First-principles data

formula; space group; method; calculated E_gap [eV]
NbRb₄O₄; I4̄; HSE06; 0.00
PaLi₂Br₆; P3̄1c; HSE06; 3.32
C14H14N4O7; P21; r2SCAN+rVV10; 1.90
Mn₄P₃O₁₂; Cc; HSE06; 1.62